Crystal; Functional; Threshold electron energy for displacement [keV]; Frenkel defect energy [eV]; Return barrier [eV]; Relaxation volume ΔV per pair [Å^3]
Hg recoil in GaP under −2% strain; VASP (LDA); 647; 5.01; 0.204; -7.14